Computed values

We ran TASK on Ti3NbMoAl3 in P4mm and found that its density of states within about 0.4 eV of the Fermi level is 0.839 states/eV per atom.
When a neutral vacancy on the tin sublattice in hexagonal SnAuZr<sub>4</sub>C<sub>2</sub> in P-6m2, hexagonal (32-site supercell) is calculated with r2SCAN+SOC, the density of states within about 0.4 eV of the Fermi level is 0.603 states/eV per atom.
We ran PBEsol on a calcium substitutional on strontium (site 2 of 2) in monoclinic Al<sub>3</sub>ZnSr<sub>2</sub> in Cm, monoclinic (1 in every 8 substituted) and found that its density of states within about 0.4 eV of the Fermi level is 0.445 states/eV per atom.
We ran PBEsol on a bismuth substitutional on tantalum in C15 V<sub>2</sub>Ta (25% Bi doping) and found that its density of states within about 0.4 eV of the Fermi level is 1.047 states/eV per atom.